CuAgAl2C2O2Cl8 [P1, No. 1], under uniaxial strain of -0.75% in the [010] direction; HSE06+D3(BJ); theoretical band gap: 5.44 eV